Q: What does DFT (r2SCAN) give for the (102) surface of Zn2OSe [I-42d]?
A: The ionisation energy is 5.88 eV.

Q: What does DFT (r2SCAN) give for tetragonal BeS [P4₂/mnm, tetragonal]?
A: The mass per unit volume is 2.25 g/cm³ and the E_coh per atom is 4.53 eV/atom.
Measurements on BeS (F-43m) find a cohesive energy of 200 kcal/mol (four-coordinate structure). Measurements on BeS (cubic, F-43m) find a density of 2.36 g/cm³ (298 K).

Q: What does r2SCAN+rVV10 give for a (100)-oriented surface of tetragonal Sr₈PtBi₅ [I-4, tetragonal] (remark: perhaps lowered by a distortion)?
A: The surface energy is 0.61 J/m².

Task: estimate the DFT (r2SCAN) result for orthorhombic SrPtO₃ [Pbca, orthorhombic].
Answer: magnetic moment per atom 0.00 μ_B/atom

Task: estimate the DFT (r2SCAN) result for Co7Al3 [C2/m].
Answer: maximum magnetic moment on an individual atom 2.19 μ_B, saturation magnetization 1.08 T, spin polarization ratio at the Fermi energy (absolute value) 37 % and energy of the lowest non-ferromagnetic order relative to the ferromagnetic state 45 meV per magnetic atom

Q: What does r2SCAN+rVV10 give for orthorhombic MgZn₈As₂Se₄S₂ [Imm2, orthorhombic]?
A: The magnetic moment per atom is 0.00 μ_B/atom.

Q: What does DFT (r2SCAN) give for monoclinic Li₄Zn₂GaSbSe₂S₆ [C2, monoclinic]?
A: The magnetic moment per atom is 0.00 μ_B/atom.

Q: What does r2SCAN+U+rVV10 give for a (100)-oriented surface of triclinic PdV₂O₆ [P-1, triclinic]?
A: The ionisation energy is 6.74 eV.

Q: What does r2SCAN+D4 give for rhombohedral Sb₂SeS₂ [R-3m, rhombohedral]?
A: The bulk modulus B_0 is 34 GPa.

Task: estimate the r2SCAN+rVV10 result for a (310)-oriented surface of tetragonal Cs₄CaH₄S [I4/m, tetragonal].
Answer: surface energy 0.21 J/m²

Task: estimate the DFT (r2SCAN) result for a neutral beryllium monovacancy in triclinic BeCN₂ [P-1, triclinic].
Answer: net magnetic moment of the vacancy supercell relative to the pristine supercell 0.00 μ_B

Q: What does r2SCAN+rVV10 give for Cs2HfO3 [Pnma]?
A: The formation enthalpy is -2.62 eV/atom.

Task: estimate the r2SCANh result for ZnWN2 [P63mc].
Answer: calculated E_g^dir 1.95 eV, calculated E_g (with SOC) 0.40 eV, mass per unit volume 10.99 g/cm³ and signed distance to the hull of all other phases (positive above) 4 meV per atom

Q: What does DFT (r2SCAN) give for the (101) surface of Cu2Sc2O5 [Pna21] (remark: may be polar)?
A: The surface energy is 1.31 J/m².

Q: What does DFT-PBEsol give for monoclinic SrRh₃O₆ [P2₁/m, monoclinic]?
A: The average volume per atom is 13.7 Å3/atom.

Q: What does DFT (r2SCAN) give for a (0001)-oriented surface of hexagonal ScRe₃N₆ [P6₃22, hexagonal]?
A: The surface energy is 1.73 J/m².

Task: estimate the DFT (r2SCAN) result for a neutral Co vacancy in Co21Cu6Al23Si4 [P-43m].
Answer: net magnetic moment of the vacancy supercell relative to the pristine supercell 0.85 μ_B

Q: What does r2SCAN+rVV10 give for rhombohedral Hf₂TaCl [R-3m, rhombohedral]?
A: The formation enthalpy is -0.56 eV/atom.

Task: estimate the hybrid DFT (HSE06) result for SrAgCuSiSe4 [I-4].
Answer: calculated bandgap energy 1.47 eV

Q: What does r2SCAN+rVV10 give for GaGeTe [R-3m]?
A: The magnetic moment per atom is 0.00 μ_B/atom.

Task: estimate the r2SCAN+D3 result for monoclinic Li₂ZrSnS₄ [P2/c, monoclinic].
Answer: formation enthalpy -1.40 eV/atom

Task: estimate the hybrid DFT (HSE06) result for orthorhombic SrAl₂S₄ [Cccm, orthorhombic].
Answer: calculated bandgap energy 5.00 eV

Task: estimate the DFT (r2SCAN) result for monoclinic Li₃Mg₂Be₂Al₃S₁₀ [P2₁, monoclinic].
Answer: average volume per atom 19.1 Å3/atom

Q: What does r2SCAN+rVV10 give for a (103)-oriented surface of tetragonal SrRh₂Bi₂ [P4/nmm, tetragonal]?
A: The surface energy is 0.91 J/m².